Within ωB97M-V/SMD//B3LYP-D4, the first intermediate in the aqueous cleavage of the In-O bond of In(OH)2(H2O)-OSi(OH)3 (a cluster model of a silicate of In) by HF (3 further explicit waters, etchant at 1 mol/L, a path on which the metal first binds the new group; at this point: with the bond whole and a new group other than water on the metal) is found to have a Wiberg bond index of the In–O bond to the leaving group of 0.41, a central In atomic charge (IAO) of 1.61 e, an IAO charge on the leaving O of -1.06 e and an In-F WBO (newly formed bond) of 0.44.
Within ωB97M-V/SMD//B3LYP-D4, the third transition state in the aqueous cleavage of the In-O bond of In(OH)2(H2O)-OZn(OH)(H2O)2 (a cluster model of an oxide of In, Ga, Zn or Sn, such as IGZO or ITO) by HCl (3 further explicit waters, etchant at 1 mol/L, its parts already together, a path on which the metal first binds the new group; at this point: In-O breaks) is found to have a Wiberg bond index of the In–O bond to the leaving group of 0.06, a central In atomic charge (IAO) of 1.48 e and an IAO charge on the leaving O of -0.84 e.
Within ωB97M-V/SMD//B3LYP-D4, the second transition state in the aqueous cleavage of the In-O bond of In(OH)2(H2O)-OSi(OH)3 (a cluster model of a silicate of In) by F⁻ (3 further explicit waters, etchant at 1 mol/L, a path on which the metal first binds the new group; at this point: 2 H transfers) is found to have a Wiberg bond index of the In–O bond to the leaving group of 0.30, a central In atomic charge (IAO) of 1.59 e and an IAO charge on the leaving O of -1.01 e.
Within ωB97M-V/SMD//B3LYP-D4, the first intermediate in the aqueous cleavage of the In-O bond of [In(OH)3-OSi(OH)3]⁻ (a cluster model of a silicate of In) by HF2⁻ (3 further explicit waters, etchant at 1 mol/L, a path on which the metal first binds the new group; at this point: with the bond whole and a new group other than water on the metal) (remark: continuum solvation is poor at so high a charge) is found to have a Wiberg bond index of the In–O bond to the leaving group of 0.48, a central In atomic charge (IAO) of 1.58 e, an IAO charge on the leaving O of -1.08 e and an In-F WBO (newly formed bond) of 0.40.
Within ωB97M-V/SMD//B3LYP-D4, the second intermediate in the aqueous cleavage of the In-O bond of [In(OH)3-OSi(OH)3]⁻ (a cluster model of a silicate of In) by HF with H3O⁺ (3 further explicit waters, etchant at 1 mol/L, its parts already together, a path on which the metal first binds the new group; at this point: with the bond whole and a new group other than water on the metal) is found to have a Wiberg bond index of the In–O bond to the leaving group of 0.22, a central In atomic charge (IAO) of 1.60 e, an IAO charge on the leaving O of -0.88 e and an In-F WBO (newly formed bond) of 0.43.
the first transition state of In-O bond breaking in the aqueous etching of In₂O₃ by HCl (modeled with the In(OH)F(H₂O)-OIn(OH)₂(H₂O) cluster) (3 further explicit waters, etchant at 1 mol/L, its parts already together, a path on which the metal first binds the new group; at this point: In-Cl forms) was studied in ωB97M-V/SMD//B3LYP-D4, where its Wiberg bond index of the In–O bond to the leaving group equals 0.42, its central In atomic charge (IAO) equals 1.64 e, its IAO charge on the leaving O equals -0.90 e and its Wiberg bond order (WBO) of the forming indium–chlorine bond equals 0.15.
Within ωB97M-V/SMD//B3LYP-D4, the first transition state in the aqueous cleavage of the In-O bond of In(OH)F(H2O)-OIn(OH)2(H2O) (a cluster model of In2O3) by H2O2 (keeping its O-O bond) (3 further explicit waters, etchant at 1 mol/L, a path on which the metal first binds the new group; at this point: In-O forms) is found to have a Wiberg bond index of the In–O bond to the leaving group of 0.41, a central In atomic charge (IAO) of 1.62 e, an IAO charge on the leaving O of -0.89 e and a Wiberg bond order (WBO) of the forming indium–oxygen bond of 0.06.
the intermediate in the aqueous cleavage of the In-O bond of In(OH)2(H2O)-OIn(OH)2(H2O) (a cluster model of In2O3) by HF2⁻ with NH4⁺ (3 further explicit waters, etchant at 1 mol/L, its parts already together, a path on which the metal first binds the new group; at this point: with the bond whole and a new group other than water on the metal) was studied in ωB97M-V/SMD//B3LYP-D4, where its Wiberg bond index of the In–O bond to the leaving group equals 0.38, its central In atomic charge (IAO) equals 1.59 e, its IAO charge on the leaving O equals -0.90 e and its In-F WBO (newly formed bond) equals 0.35.